DFT results

## TiHfSi$_{2}$O$_{8}$ (space group I-4m2)
PBEsol results
crystallographic density D$_{x}$: 5.555 g/cm^3
average nearest-neighbor distance: 1.700 angstrom
unit-cell edge length a: 6.440 angstrom
c-axis lattice parameter: 5.917 angstrom
average Ti-site bond length (8 nearest neighbors): 2.113 angstrom

## ZnPbSe$_{2}$ (space group P3m1)
rev-vdW-DF2 results
crystallographic density D$_{x}$: 6.774 g/cm^3
average nearest-neighbor distance: 2.640 angstrom
unit-cell edge length a: 4.035 angstrom
c-axis lattice parameter: 14.97 angstrom
Zn-site bond distance averaged over the first neighbor shell: 2.676 angstrom

## RuCoMnNi (space group Pmmm)
PBE results
crystallographic density D$_{x}$: 9.668 g/cm^3
average nearest-neighbor distance: 2.545 angstrom
unit-cell edge length a: 3.592 angstrom
b-axis lattice constant: 3.605 angstrom
c-axis lattice parameter: 3.629 angstrom
average Mn-site bond length (12 nearest neighbors): 2.552 angstrom

## AuGa (space group Cmmm)
r2SCAN results
crystallographic density D$_{x}$: 11.89 g/cm^3
average nearest-neighbor distance: 2.616 angstrom
unit-cell edge length a: 4.436 angstrom
b-axis lattice constant: 6.056 angstrom
c-axis lattice parameter: 2.773 angstrom
average Ga-site bond length (10 nearest neighbors): 2.933 angstrom